{"compound": "a 4-atom Rh cluster on Cu(111)", "system": "unreacted with the surface", "method": "r²SCAN+rVV10", "remark": "this method missed its lab check", "energy of the heaped or upright form less the flat-lying form [eV]": 1.59}
{"compound": "cluster of 5 Bi atoms on the clean (100) surface of distorted cubic TaN", "system": "unreacted with the surface", "method": "PBEsol", "remark": "the same calculation in r2SCAN+rVV10 missed its lab check; a larger cell may hold a lower, longer shape; a soft, vacancy-free slab, unlike the real crystal", "energy of the heaped or upright form less the flat-lying form [eV]": 0.63}
{"compound": "Pt_2 on NH-terminated TiN(111), NH filling every site of the next N layer", "system": "unreacted with the surface", "method": "RPBE", "remark": "the same calculation in r2SCAN+rVV10 missed its lab check; rests on an intact structure that is metastable against reacting with the surface; an idealized termination", "energy of the heaped or upright form less the flat-lying form [eV]": -0.30}
{"compound": "4-atom tin cluster on the (0001) surface of ruthenium", "system": "unreacted with the surface", "method": "PBEsol", "remark": "the same calculation in r2SCAN+rVV10 missed its lab check", "energy of the heaped or upright form less the flat-lying form [eV]": 1.43}
{"compound": "adsorbed tungsten cluster of 6 atoms on single-layer WSe2", "system": "unreacted with the surface", "method": "PBEsol", "remark": "the same calculation in r2SCAN+rVV10 missed its lab check", "energy of the heaped or upright form less the flat-lying form [eV]": -3.25}
{"compound": "Ir_2 on clean α-Al2O3(0001)", "system": "unreacted with the surface", "method": "r²SCAN+rVV10", "remark": "this method missed its lab check; the heaped form may be barely stable, or a saddle; the flat form isn't level", "energy of the heaped or upright form less the flat-lying form [eV]": 0.85}
{"compound": "Nb 4-mer on monolayer hexagonal BN", "system": "unreacted with the surface", "method": "PBEsol", "remark": "the same calculation in r2SCAN+rVV10 missed its lab check", "energy of the heaped or upright form less the flat-lying form [eV]": 0.44}
{"compound": "cluster of 5 Rh atoms on the bare AlN(10-10) surface", "system": "unreacted with the surface", "method": "rev-vdW-DF2", "remark": "the same calculation in r2SCAN+rVV10 missed its lab check; a larger cell may hold a lower, longer shape", "energy of the heaped or upright form less the flat-lying form [eV]": 0.14}
{"compound": "Sb_5/W2N(001), tetragonal β-Mo2N prototype, unterminated", "system": "unreacted with the surface", "method": "r²SCAN+rVV10", "remark": "this method missed its lab check; the slab's magnetism may be an artefact; the surface is metastable, as it has a lower form", "energy of the heaped or upright form less the flat-lying form [eV]": 4.18}
{"compound": "adsorbed rhodium cluster of 5 atoms on single-layer MoTe2", "system": "unreacted with the surface", "method": "r²SCAN+rVV10", "remark": "this method missed its lab check; the flat form isn't level", "energy of the heaped or upright form less the flat-lying form [eV]": -0.66}
{"compound": "6-atom aluminum cluster on the (0001) surface of cobalt", "system": "unreacted with the surface", "method": "RPBE", "remark": "the same calculation in r2SCAN+rVV10 missed its lab check; a larger cell may hold a lower, longer shape", "energy of the heaped or upright form less the flat-lying form [eV]": 1.99}
{"compound": "cluster of 2 Rh atoms on the bare RuO2(110) surface", "system": "unreacted with the surface", "method": "PBEsol", "remark": "the same calculation in r2SCAN+rVV10 missed its lab check; the slab's magnetism may be an artefact", "energy of the heaped or upright form less the flat-lying form [eV]": 2.41}
{"compound": "a 5-atom Cu cluster on monolayer 1T-PtSe2", "system": "unreacted with the surface", "method": "r²SCAN+rVV10", "remark": "this method missed its lab check; the flat form isn't level", "energy of the heaped or upright form less the flat-lying form [eV]": 0.09}
{"compound": "adsorbed antimony cluster of 4 atoms on single-layer WS2", "system": "unreacted with the surface", "method": "r²SCAN+rVV10", "remark": "this method missed its lab check; the flat form isn't level", "energy of the heaped or upright form less the flat-lying form [eV]": -1.67}
{"compound": "adsorbed Ir cluster of size n = 3 on an isolated MoS2 monolayer with a 1/16 fraction of S vacancies in its top S plane", "system": "unreacted with the surface", "method": "rev-vdW-DF2", "remark": "the same calculation in r2SCAN+rVV10 missed its lab check", "energy of the heaped or upright form less the flat-lying form [eV]": 1.03}
{"compound": "2-atom magnesium nucleus on the graphene surface", "system": "unreacted with the surface", "method": "r²SCAN+rVV10", "remark": "this method missed its lab check", "energy of the heaped or upright form less the flat-lying form [eV]": 0.04}
{"compound": "Sb cluster of 5 atoms on the Si(111) surface, each top Si site bearing a single CH3", "system": "unreacted with the surface", "method": "PBEsol", "remark": "the same calculation in r2SCAN+rVV10 missed its lab check", "energy of the heaped or upright form less the flat-lying form [eV]": -0.84}
{"compound": "cluster of 4 Ni atoms on the bare NiAl(110) surface", "system": "unreacted with the surface", "method": "RPBE", "remark": "the same calculation in r2SCAN+rVV10 missed its lab check; a larger cell may hold a lower, longer shape", "energy of the heaped or upright form less the flat-lying form [eV]": 0.57}
{"compound": "a 3-atom Ir cluster on β-Si3N4(10-10) with 4.5 NH2 and 4.5 NH per nm²", "system": "unreacted with the surface", "method": "PBEsol", "remark": "the same calculation in r2SCAN+rVV10 missed its lab check; may include a change of the surface itself; rests on an intact structure that is metastable against reacting with the surface", "energy of the heaped or upright form less the flat-lying form [eV]": 0.25}
{"compound": "cluster of 4 Pt atoms on the bare MgO(100) surface", "system": "unreacted with the surface", "method": "HSE06+D3(BJ)//r²SCAN+rVV10", "remark": "the same calculation in r2SCAN+rVV10 missed its lab check; the flat form isn't level", "energy of the heaped or upright form less the flat-lying form [eV]": -1.98}
{"compound": "clean m-HfO2(-111) surface with an adsorbed Au_4 cluster", "system": "unreacted with the surface", "method": "r²SCAN+rVV10", "remark": "this method missed its lab check; the flat form isn't level", "energy of the heaped or upright form less the flat-lying form [eV]": 0.11}
{"compound": "a 6-atom Cu cluster on bare Si0.5Ge0.5(100), with buckled dimers (p(2×2))", "system": "unreacted with the surface", "method": "PBEsol", "remark": "the same calculation in r2SCAN+rVV10 missed its lab check; an atom lies within the surface", "energy of the heaped or upright form less the flat-lying form [eV]": 0.05}
{"compound": "Rh_4/1T-SnS2 (monolayer)", "system": "unreacted with the surface", "method": "HSE06+D3(BJ)//r²SCAN+rVV10", "remark": "the same calculation in r2SCAN+rVV10 missed its lab check; rests on an intact structure that is metastable against reacting with the surface; the flat form isn't level", "energy of the heaped or upright form less the flat-lying form [eV]": 1.32}
{"compound": "a 2-atom Mo cluster on bare α-MoO3(010)", "system": "unreacted with the surface", "method": "HSE06+D3(BJ)//r²SCAN+rVV10", "remark": "the same calculation in r2SCAN+rVV10 missed its lab check; an atom lies within the surface; the program warned about an electronic state", "energy of the heaped or upright form less the flat-lying form [eV]": -0.09}
{"compound": "5-atom titanium cluster on the (111) surface of aluminum", "system": "unreacted with the surface", "method": "RPBE", "remark": "the same calculation in r2SCAN+rVV10 missed its lab check; a larger cell may hold a lower, longer shape; rests on an intact structure that is metastable against reacting with the surface", "energy of the heaped or upright form less the flat-lying form [eV]": 0.46}
{"compound": "2-atom platinum cluster on the (110) surface of molybdenum", "system": "unreacted with the surface", "method": "r²SCAN+rVV10", "remark": "this method missed its lab check", "energy of the heaped or upright form less the flat-lying form [eV]": 3.78}
{"compound": "In_6 cluster on low-cristobalite SiO2(101) with 4.9 single silanol groups per square nanometre", "system": "unreacted with the surface", "method": "HSE06+D3(BJ)//r²SCAN+rVV10", "remark": "the same calculation in r2SCAN+rVV10 missed its lab check; the flat form isn't level", "energy of the heaped or upright form less the flat-lying form [eV]": -0.13}
{"compound": "Pd_5 on clean W-terminated WC(0001)", "system": "unreacted with the surface", "method": "PBEsol", "remark": "the same calculation in r2SCAN+rVV10 missed its lab check; a larger cell may hold a lower, longer shape", "energy of the heaped or upright form less the flat-lying form [eV]": 2.01}
{"compound": "5-atom iridium cluster on the (110) surface of tungsten", "system": "unreacted with the surface", "method": "r²SCAN+rVV10", "remark": "this method missed its lab check", "energy of the heaped or upright form less the flat-lying form [eV]": 3.45}
{"compound": "a 3-atom Au cluster on bare wurtzite ZnO(10-10)", "system": "unreacted with the surface", "method": "r²SCAN+rVV10", "remark": "this method missed its lab check; the flat form isn't level", "energy of the heaped or upright form less the flat-lying form [eV]": 0.27}
{"compound": "a 6-atom Cu cluster on Ir(111)", "system": "unreacted with the surface", "method": "RPBE", "remark": "the same calculation in r2SCAN+rVV10 missed its lab check", "energy of the heaped or upright form less the flat-lying form [eV]": 0.57}
{"compound": "Pt_3 cluster on uncovered β-Mo2N(001)", "system": "unreacted with the surface", "method": "PBEsol", "remark": "the same calculation in r2SCAN+rVV10 missed its lab check; rests on an intact structure that is metastable against reacting with the surface; the flat form isn't level", "energy of the heaped or upright form less the flat-lying form [eV]": 1.92}